Computed values

Q: What does PET-OMAD-S (machine-learned potential) give for Zr2WVC4 in R3m?
A: The Voigt–Reuss–Hill shear modulus is 172.8 GPa, the isotropic Young's modulus in the Voigt–Reuss–Hill (VRH) scheme is 427.2 GPa, the c11 is 489.9 GPa, the c12 is 147.9 GPa, the c13 is 174.9 GPa and the c33 is 451.7 GPa.

Task: estimate the HSE06+D3(BJ) result for neutral selenium on the tungsten site (Se_W) (next to 4 S and 2 Se) in orthorhombic W2S3Se in Imm2 (24-atom simulation cell, with respect to the elemental phases) (remark: doubtful: it includes the strain energy of another functional's geometry).
Answer: defect formation energy 6.3 eV

Q: What does PBEsol give for tetragonal Al5CoRu4 (110) in P4/mmm (film 8.3 angstroms in thickness)?
A: The work function Φ is 4.8 eV.

Task: estimate the PET-OMat-S (machine-learned potential) result for a neutral vacant indium site (Va_In) (next to 3 N) in trigonal In4N2PAs in P3m1 (32-atom simulation cell, with respect to the elemental phases).
Answer: defect formation energy 3.6 eV

Q: What does HSE03 give for rhombohedral SnPb4S4Te in R3m?
A: The computed direct band gap is 0.598 eV.

Q: What does r2SCAN give for orthorhombic CdPb4S5 (100) in Immm (film 8.2 angstroms in thickness) (remark: doubtful: the cells may differ in a second way, such as a distortion that only some of them made, so their differences needn't come from the stated change)?
A: The mean nearest-neighbour (NN) spacing is 2.644 Å.

Q: What does HSE06@PBE give for sulfur substituting for bromine (S_Br) (site 1 of 3) in monoclinic C6NH6Br3 in P21/m (1-in-6 replacement)?
A: The computed max. energy gap near E_F is 2.630 eV, the computed energy of the lowest unoccupied state relative to the highest occupied state is 1.393 eV, the cell spin magnetic moment is 1 μ_B and the largest local spin magnetic moment μ_spin is 0.302 μ_B.

Task: estimate the r2SCAN result for a neutral Al vacancy (site 2 of 2) in ZnAl2Se3Te in P1 (35-atom cell).
Answer: cell spin magnetic moment 1 μ_B and largest local spin magnetic moment μ_spin 0.298 μ_B

Task: estimate the r2SCAN-L result for a neutral Li interstitial in ZrSiC2 in P3m1 (36-atom cell, from the pure elements) (remark: doubtful: it includes the strain energy of another functional's geometry).
Answer: defect formation energy 0.7 eV

Q: What does r2SCAN give for tetragonal PdLaMgSi2 (100) in I-4m2 (film 8.3 angstroms in thickness)?
A: The computed E_g is 0.0 eV.

Task: estimate the PBEsol result for tetragonal Ni4YAs2 (001) in P42/mnm (film 9.3 angstroms in thickness).
Answer: average DOS within approximately ±0.2 eV of the Fermi level 0.837 states/eV per atom

Q: What does PBEsol give for Zr substituting for W in W3Ru in Pm-3n (1 in 24)?
A: The average DOS within approximately ±0.4 eV of the Fermi level is 0.937 states/eV per atom.